## gaseous MoOCl, name: chlorooxomolybdenum
binary-encounter-Bethe (BEB) theory on Hartree-Fock orbitals with an ωB97M-V threshold results
remark: not checked against measurements; Hartree-Fock's electronic state may differ from DFT's
electron-impact TICS at 10 eV: 0.154 Å²
electron-impact TICS at 12 eV: 0.377 Å²
electron-impact TICS at 15 eV: 1.30 Å²
electron-impact TICS at 20 eV: 3.32 Å²
electron-impact TICS at 30 eV: 5.99 Å²
electron-impact TICS at 50 eV: 8.14 Å²

## bare ruthenium(0001), (2,4-dimethylpentadienyl)(ethylcyclopentadienyl)ruthenium adsorbed on a full inhibitor layer of acetic acid (bound by AcOH → C2H3O2* + ½ H2; 7.6 per nm²), 1.57 nm² cell
rev-vdW-DF2//r²SCAN+rVV10 results
remark: not checked against measurements
adsorption energy for molecular (undissociated) adsorption, negative if favorable: -0.41 eV

## wurtzite AlN with 20.8% B on the cation sublattice, stress-free, one quasi-random Al38B10N48 cell
r²SCAN+rVV10 results
volume per cation site: 18.70 Å^3
ratio of lattice constants c/a: 1.606
average internal parameter u: 0.3809

## [Co(NH2OH)(OH)(H2O)4]+ in water, octahedral, quartet, ligand bound by 1 amine N, protonated at O on N; ligand, in any protonation state: hydroxylamine
B3LYP-D4/C-PCM with no outer waters results
highest vibrational wavenumber in the harmonic approximation: 3832 1/cm

## the gas-phase dissociation MoO2Cl2(py) → MoO2Cl2 + pyridine, py: pyridine
B2GP-PLYP-D3(BJ)//ωB97X-D3(BJ) results
remark: not checked against measurements
ΔE_diss(0 K): 0.88 eV

## Co substituting for Si at the asymmetric 61.9° grain boundary (1 -5 5)/(-7 -1 1) (Σ17) in fluorite CoSi2, lowest arrangement found, 7.93 antisite atoms per nm²
GGA-PBEsol results
remark: not checked against measurements; a lower structure may exist
mean E_seg per antisite atom (vs. substitutional site in bulk CoSi2, negative = bound): -1.60 eV

## a shorted capacitor of polar (Pca21) Hf0.5Zr0.5O2 (001) between Si-ended MoSi2(001) electrodes, 8 cation planes thick, ordered alloy, tetragonal MoSi2 strained to fit the film, abrupt single-domain model, polarization counted from cubic fluorite, polarized from bottom to top, with one O moved from the film's outermost layer into the electrode at the bottom interface, one per 53 Å², neutral cell
LDA on r²SCAN+rVV10 geometries results
remark: not checked against measurements; an unfinished lab check has two electrodes in the wrong order
energy change on moving that oxygen atom into the electrode: 3.31 eV

## amorphous GeS2, reaction S-S + HF → S-F + H-S of one molecule with one S-S bond, at one 2.05 Å bond picked for a low transition state and as typical, with the attacked S bonded to 1 S and 1 Ge, and the leaving S to 1 S and 1 Ge at an angle of 100° to the bond
r²SCAN+rVV10 results
remark: a learned potential made the glass
calculated Γ-point band gap of the cell before the molecule is introduced: 1.96 eV
calculated Γ-point electronic gap of the cell in the initial state (molecule in place, not yet reacted): 1.97 eV
calculated cell bandgap at the Γ point after the reaction: 2.05 eV

## N2O on a clean silicon (100) surface, p(2×2) reconstruction with asymmetric (buckled) dimers, coverage 0.85 per nm², reacted: split into N2 (unbound) and O (on Si), 1 N-O bond opened
HSE06-D3//r²SCAN+rVV10 results
remark: the same calculation in r2SCAN+rVV10 missed its lab check; other products may be lower
reaction energy for chemisorption from the gas, with reaction at the surface (negative = exothermic): -4.30 eV

## α-Al2O3(0001) slab with a fluorinated surface holding 10.2 F per nm², ligand transfer F* + Hhfac → hfac* + HF, which hands hfac to a top Al atom (originally bonded to 2 O and 2 F), 1.37 nm² cell
r²SCAN+rVV10 results
remark: this method missed its lab check on barriers; the starting site has a lower form
activation energy from the adsorbed state: 0.69 eV
transition-state energy vs. reactants at infinite separation: -0.68 eV
Ea,rev (from the adsorbed products): 0.30 eV
effective activation energy Ea,eff (largest uphill climb from any state to a later one, desorption included): 0.69 eV

## hydrolysis of the Ge–Si bond in the SiGe cluster model GeH3-SiH3 by H2O in aqueous solution, 3 further explicit waters, in pure water, direct path with no adduct
LC-ωPBE-D3(BJ)/SMD//B3LYP-D4 results
remark: this method missed its lab check
ΔGRC relative to isolated reactants (T = 25 °C): 21.0 kJ mol⁻¹
Gibbs free energy of the first transition state (Ge-O bond formation and Ge-Si bond cleavage) relative to the separated reactants at 25 °C: 207.3 kJ mol⁻¹
Gibbs free energy change from the separated reactants to the bond-cleaved intermediate bearing a new group on the central atom at 25 °C: 188.3 kJ mol⁻¹
relative Gibbs energy of the post-reaction complex (25 °C, separated reactants as zero): 20.6 kJ mol⁻¹

## pristine AlN(10-10), Mo atom (in ClMoO2; bonded to 2 O and Cl, and to N of the surface) of the adsorbed product of the step MoO2Cl2 → MoO2Cl* + Cl*, coverage 1.08 per nm²
r²SCAN on r²SCAN+rVV10 geometries results
remark: the product may have lower forms
net Bader charge of the molybdenum atom in the ground state: 2.45 e

## isolated neutral Ar–Y diatomic system, lowest electronic state found, relative to the separate atoms
scalar-relativistic ωB97M-V results
remark: not checked against measurements
interaction energy ΔE_int at 3.25 Å: 0.109 eV
interaction energy ΔE_int at 3.5 Å: 0.054 eV

## amorphous SiO2 of low density, one H2O molecule, at one cell's lowest site, centred 2.45 Å from the nearest atom of the undisturbed glass, closest contact H to O 2.06 Å
PBE0-D3(BJ) on r²SCAN+rVV10 geometries results
remark: not checked against measurements; the glass is a bond-switching model
ΔE_sol (free gas → dissolved state, negative if exothermic): -0.47 eV

## gaseous TiCl3(OPh), name: trichloro(phenoxo)titanium
r²SCAN-D4//ωB97X-D3(BJ) results
remark: not checked against measurements
IE_v: 8.86 eV
ionization energy (adiabatic): 8.44 eV
vertical electron affinity EA_v: 1.47 eV
electron affinity (adiabatic): 2.10 eV
vertical detachment energy of the anion: 2.49 eV

## O vacancy in amorphous In–Zn–O with a cation ratio In:Zn of 1:3
HISS results
remark: a learned potential made the glass; not checked against measurements
inter-sample standard deviation of the long-range activation barrier for migration from the deepest site, charge state +2: 0.33 eV

## amorphous In-Ga-Zn oxide (In:Ga:Zn = 3:1:1), In atom (with a share of the trapped electrons; neighbours O at 2.06, 2.27, 2.27 and 2.65 Å; nearest metal Ga at 2.91 Å; 3.59 Å from the defect) at interstitial H (charge -1; as a hydroxyl; nearest metals Ga at 2.4 Å, Zn at 2.7 Å, Ga at 2.8 Å, Zn at 2.8 Å and Zn at 3.0 Å)
r²SCAN ΔSCF results
remark: not checked against measurements; a learned potential made the glass; it may ionize in a larger cell; metals trap two of the electrons, and in HSE06 such forms are almost never as stable as charge +1; includes a lasting rearrangement of the glass; without the cell's charged background, about 0.2 eV higher per unit of positive charge
indium 3d core-level binding energy minus its mean value in the film without defects: -0.79 eV

## wurtzite GaN (P63mc), vacancy on N's site, charge +1, no free-carrier scattering, averaged over directions
PBEsol (partly with r²SCAN force constants) + T-matrix and Boltzmann transport results
remark: the same calculation in r2SCAN missed its lab check on dopants that give free carriers; the defect's scattering is probably a little low; a lower structure may have been missed; this charge state may not be the stable one
number density of defects degrading the 300 K lattice thermal conductivity by 10%: 3.2e+18 per cm³
number density of defects degrading the 300 K lattice thermal conductivity by 50%: 5.5e+19 per cm³

## Sc-doped m-HfO2 (P21/c), 6.25 cat% Sc, with 1.56% compensating O vacancies, clamped to the polar phase's (001) plane at +1% biaxial strain, in its own lowest orientation, one quasi-random Hf30Sc2O63 cell
HSE06 on r²SCAN+rVV10 geometries results
remark: not checked against measurements
calculated bandgap (counting any defect levels): 5.26 eV

## Ni at the Rh(111)/α-Al2O3(0001) coincidence interface with Al-terminated α-Al2O3, one solute atom per 0.75 nm², matched at 3:1 surface cells, rotated by 30°, Al2O3 strained by -2.2% and -2.2%
GGA-PBEsol results
remark: not checked against measurements; an idealized interface, with no sites tried inside the Al2O3; the cell's two interfaces act on each other across the thin layer
minimum segregation energy over all sites, relative to a substitutional site in bulk Rh (negative if bound): -0.17 eV

## orthorhombic intermetallic LuCu2 (No. 74), r2SCAN structure, axes a < b < c
r2SCAN meta-GGA results
ρ₀λ product along a (constant mean free path approximation): 8.17 ×10⁻¹⁶ Ω m²
ρ₀λ product along b (constant mean free path approximation): 14.5 ×10⁻¹⁶ Ω m²
c-axis ρ₀λ figure of merit in the constant-mean-free-path approximation: 15.1 ×10⁻¹⁶ Ω m²
resistivity-mean free path product ρλ in the constant-λ approximation (from the orientationally averaged conductivity): 11.7 ×10⁻¹⁶ Ω m²

## polar orthorhombic (Pca21) ZrO2 with Sr on 3.12% of the cation sites and compensating vacancies on 1.56% of the O sites, (001) film at -3% biaxial strain, one quasi-random Zr31SrO63 cell, lowest unconstrained path found for polarization reversal in 32 formula units
r2SCAN meta-GGA results
remark: not checked against measurements; the path passes a structure below both polar states
ΔEsw (switching barrier): 21.6 meV per formula unit

## Ca and Si co-doped wurtzite GaN (12.5% and 12.5% of cation sites, respectively), stress-free, one quasi-random Ga36Ca6Si6N48 cell, uniform polarization reversal through the layered hexagonal structure
DFT-LDA results
remark: not checked against measurements
ΔEsw (switching barrier): 389.4 meV per formula unit
energy of the switched state relative to the initial state, with the dopant sites unchanged: -4.2 meV per formula unit
c-axis spontaneous polarization, half the polarization change on switching: 132.1 μC/cm²

## amorphous InGaZnO4 (cooled at 3 K/ps), O atom (neighbours Ga at 2.00 Å (which has 5 O), Zn at 2.10 Å (4 O), In at 2.14 Å (5 O), In at 2.43 Å (6 O); 1.91 Å from the defect) at an O vacancy (charge +2; the missing O was bonded to 2 In and 2 Ga; nearest metals Ga at 2.0 Å, Ga at 2.3 Å, In at 2.5 Å, In at 2.5 Å and Ga at 3.0 Å)
r2SCAN meta-GGA results
remark: not checked against measurements; a learned potential made the glass; without the cell's charged background, about 0.2 eV higher per unit of positive charge; with the core hole its sign may differ
ΔEB(O 1s, initial state) with respect to the pristine-film O average: 0.55 eV
defect-induced initial-state shift in the O 1s binding energy of the same atom: 0.71 eV